Simulation summary

zinc aluminate spinel in Fd3̄m, no. 227, -2.4% equibiaxial strain in (001)
functional: PBEsol
energy difference ΔE with respect to the unstrained lattice: 10.17 meV per atom
average in-plane stress (σxx + σyy)/2 (tensile > 0): -7.099 GPa

tetragonal KLaHf₂O₆ in I4̄2m, no. 121, uniaxial strain ε = -1.5% along [001]
functional: vdW-DF
energy difference ΔE with respect to the unstrained lattice: 2.739 meV per atom
σ_uniaxial (tensile > 0): -4.218 GPa

orthorhombic HfWO₅ in Pmn2₁, no. 31, uniaxial strain ε = -1.2% along [100]
functional: PBE
energy difference ΔE with respect to the unstrained lattice: 1.649 meV per atom
σ_uniaxial (tensile > 0): -2.874 GPa

tetragonal La₃Si₂ in P4/mbm, no. 127, -2.4% equibiaxial strain in (001)
functional: SevenNet-l3i5 (machine-learned potential)
energy difference ΔE with respect to the unstrained lattice: 9.585 meV per atom
average in-plane stress (σxx + σyy)/2 (tensile > 0): -2.320 GPa

orthorhombic HfSnO₄ in Pmma, no. 51, under biaxial strain of -4.5% in the (100) plane, other dimensions fixed
functional: PET-MAD-S 1.6 (machine-learned potential)
energy difference ΔE with respect to the unstrained lattice: 79.30 meV per atom
average in-plane stress (σxx + σyy)/2 (tensile > 0): -15.11 GPa

thortveitite-type indium germanate in C2/m, no. 12, +3% equibiaxial strain in (001)
functional: PET-OMat-S (machine-learned potential)
energy difference ΔE with respect to the unstrained lattice: 11.98 meV per atom
average in-plane stress (σxx + σyy)/2 (tensile > 0): 4.626 GPa

monoclinic AlInGa₄P₄As₂ in Cm, no. 8, under biaxial strain of +2% in the (100) plane, other dimensions fixed
functional: MACE-MPA-0 (machine-learned potential)
energy difference ΔE with respect to the unstrained lattice: 10.19 meV per atom
average in-plane stress (σxx + σyy)/2 (tensile > 0): 3.395 GPa

argutite (germanium dioxide), +6.75% [100]/[001] shear strain
functional: PBEsol
energy difference ΔE with respect to the unstrained lattice: 19.05 meV per atom
shear stress τ: 9.492 GPa

SnGeSb2Te5 in Cm, +1% biaxial strain in the (010) plane
functional: PET-OMat-S (machine-learned potential)
energy difference ΔE with respect to the unstrained lattice: 1.191 meV per atom
average in-plane stress (σxx + σyy)/2 (tensile > 0): 0.551 GPa

trigonal platinum dibismuthide in P31m, no. 157, -3% equibiaxial strain in (0001)
functional: PBE
remark: doubtful
energy difference ΔE with respect to the unstrained lattice: 16.00 meV per atom

kesterite-type CZTS, uniaxial strain ε = +1.5% along [100]
functional: PBE
energy difference ΔE with respect to the unstrained lattice: 0.669 meV per atom
σ_uniaxial (tensile > 0): 0.757 GPa

orthorhombic Cr₂SeTe in Pmn2₁, no. 31, uniaxial strain ε = +0.8% along [100]
functional: MACE-MPA-0 (machine-learned potential)
remark: doubtful
energy difference ΔE with respect to the unstrained lattice: 0.231 meV per atom
σ_uniaxial (tensile > 0): 0.446 GPa

Ga6NP5 in C222, +2.4% biaxial strain in the (001) plane, other dimensions held
functional: PET-OMat-S (machine-learned potential)
energy difference ΔE with respect to the unstrained lattice: 12.34 meV per atom
average in-plane stress (σxx + σyy)/2 (tensile > 0): 4.120 GPa

trigonal SrGaAl₂Si in P3̄m1, no. 164, +2% [11̄00] uniaxial strain, lateral dimensions fixed
functional: PET-MAD-S 1.6 (machine-learned potential)
energy difference ΔE with respect to the unstrained lattice: 2.787 meV per atom
σ_uniaxial (tensile > 0): 1.881 GPa

monoclinic BeZnSTe in Cm, no. 8, +0.8% equibiaxial strain in (001)
functional: r2SCAN
energy difference ΔE with respect to the unstrained lattice: 0.902 meV per atom
average in-plane stress (σxx + σyy)/2 (tensile > 0): 0.943 GPa

tetragonal Hf₃ZrO₈ in P4̄m2, no. 115, +2% equibiaxial strain in (100)
functional: SevenNet-0 (machine-learned potential)
energy difference ΔE with respect to the unstrained lattice: 5.699 meV per atom
average in-plane stress (σxx + σyy)/2 (tensile > 0): 3.722 GPa

rhombohedral Mn₂FeTe₃ in R3̄c, no. 167, +1.5% equibiaxial strain in (0001)
functional: PET-OMat-S (machine-learned potential)
energy difference ΔE with respect to the unstrained lattice: 2.583 meV per atom
average in-plane stress (σxx + σyy)/2 (tensile > 0): 1.450 GPa

trigonal HfTa₅C₆ in P3̄m1, no. 164, uniaxial strain ε = +1.2% along [0001]
functional: PET-OMat-S (machine-learned potential)
energy difference ΔE with respect to the unstrained lattice: 2.052 meV per atom
σ_uniaxial (tensile > 0): 4.695 GPa

Hf2Zr2Si3Ge in Pm, +1.2% biaxial strain in the (001) plane
functional: PET-MAD-S 1.6 (machine-learned potential)
energy difference ΔE with respect to the unstrained lattice: 3.757 meV per atom
average in-plane stress (σxx + σyy)/2 (tensile > 0): 2.744 GPa

HfZrO4 in P-4m2, +0.8% uniaxial strain along [001]
functional: SevenNet-l3i5 (machine-learned potential)
energy difference ΔE with respect to the unstrained lattice: 0.520 meV per atom
σ_uniaxial (tensile > 0): 1.795 GPa

L12 NiAu₃ in Pm3̄m, no. 221, +3% [110] uniaxial strain, lateral dimensions fixed
functional: EAM (force field)
energy difference ΔE with respect to the unstrained lattice: 9.135 meV per atom
σ_uniaxial (tensile > 0): 5.951 GPa

monoclinic HfZr₂TiO₈ in Cm, no. 8, uniaxial strain ε = -2.4% along [100]
functional: SevenNet-0 (machine-learned potential)
energy difference ΔE with respect to the unstrained lattice: 2.591 meV per atom
σ_uniaxial (tensile > 0): -2.424 GPa

tetragonal TiMoRu₂ in P4/mmm, no. 123, uniaxial strain ε = +2% along [001]
functional: PBE
remark: doubtful
energy difference ΔE with respect to the unstrained lattice: 3.417 meV per atom

In2Ga4As5Sb in P3m1, -2% uniaxial strain along [11-20]
functional: GFN1-xTB (tight binding)
energy difference ΔE with respect to the unstrained lattice: 1.842 meV per atom
σ_uniaxial (tensile > 0): -1.265 GPa

tetragonal Zr₂GeSiO₈ in I4̄, no. 82, +1.5% equibiaxial strain in (110)
functional: rigid-ion Morse (force field)
energy difference ΔE with respect to the unstrained lattice: 6.099 meV per atom
average in-plane stress (σxx + σyy)/2 (tensile > 0): 6.254 GPa

orthorhombic CrGaF₅ in Immm, no. 71, under biaxial strain of +4.5% in the (010) plane, other dimensions fixed
functional: SevenNet-0 (machine-learned potential)
energy difference ΔE with respect to the unstrained lattice: 41.76 meV per atom
average in-plane stress (σxx + σyy)/2 (tensile > 0): 9.890 GPa

cubic CoNi₃Si₈ in Pm3̄m, no. 221, under biaxial strain of +1% in the (001) plane, other dimensions fixed
functional: r2SCAN
energy difference ΔE with respect to the unstrained lattice: 2.850 meV per atom
average in-plane stress (σxx + σyy)/2 (tensile > 0): 3.719 GPa

trigonal MgZn₅O₆ in P3m1, no. 156, under biaxial strain of +1.6% in the (101̄0) plane, other dimensions fixed
functional: MACE-MPA-0+D3(BJ) (machine-learned potential)
energy difference ΔE with respect to the unstrained lattice: 5.629 meV per atom
average in-plane stress (σxx + σyy)/2 (tensile > 0): 4.478 GPa

orthorhombic Al₄PAs₃ in Amm2, no. 38, -1.6% equibiaxial strain in (001)
functional: GFN1-xTB (tight binding)
energy difference ΔE with respect to the unstrained lattice: 3.077 meV per atom
average in-plane stress (σxx + σyy)/2 (tensile > 0): -1.462 GPa

monoclinic Sb₄Se₃Te₃ in C2/m, no. 12, +1.5% [010]/[100] shear strain
functional: rev-vdW-DF2
energy difference ΔE with respect to the unstrained lattice: 0.457 meV per atom
shear stress τ: 0.329 GPa

rhombohedral Co₄GeSi₃ in R3, no. 146, -1% equibiaxial strain in (0001)
functional: r2SCAN
energy difference ΔE with respect to the unstrained lattice: 2.977 meV per atom
average in-plane stress (σxx + σyy)/2 (tensile > 0): -4.376 GPa

orthorhombic Sn₂GeSiO₈ in Cmmm, no. 65, uniaxial strain ε = +2.4% along [001]
functional: MACE-MPA-0 (machine-learned potential)
energy difference ΔE with respect to the unstrained lattice: 5.381 meV per atom
σ_uniaxial (tensile > 0): 6.689 GPa